Calculated properties

Crystal, Case, Functional, Remark, Result
"thermal, non-plasma ALD of nickel films on Ni(111) from Ni(dmap)2 and NH₃ in sequence", "doses: 10 Pa for 2 s then 100 Pa for 10 s, with 5 s purges, dmap: 1-dimethylamino-2-propoxide", a mean-field microkinetic model on optB88-vdW//rev-vdW-DF2 (worse than guessing on published processes), "this model missed its lab check; the model has no sink for the precursor's carbon, so any that stays limits growth; saturation is unsure, as dense layers rebuild the surface; self-limited growth, with solid Ni3N (which is unstable to its elements at 300 °C, and so stands for an impure film) favoured; the precursor alone deposits more if its residues can form a compound", "net GPC (Ni, 200 °C) 3.0 atoms/nm²"
"thermal ALD of NiSi on Ni/Si-terminated NiSi(010) (axes b < a < c) from Ni(EtCp)2, then Si2H6", "doses: 10 Pa for 2 s then 100 Pa for 10 s, with 5 s purges", a mean-field microkinetic model on rev-vdW-DF2 (worse than guessing on published processes), "this model missed its lab check; growth from the precursor alone may be false; the model has no sink for the precursor's carbon, so any that stays limits growth; no growth of NiSi, with solid SiC favoured; that may be false, as this functional puts deposition too far uphill", "net GPC (Ni, 200 °C) 0.028 atoms/nm²; net GPC (Si, 200 °C) 0.056 atoms/nm²; net GPC (Ni, 300 °C) 0.00 atoms/nm²; net GPC (Si, 300 °C) 0.00 atoms/nm²"